Crystal	Symmetry	Method	Result
monoclinic PtIrGe₂	#11	PET-MAD-S 1.6 (machine-learned potential)	formation energy -0.43 eV/atom
triclinic CuMn₂As₂O₈	#2	DFT (PBEsol)	bulk modulus 73 GPa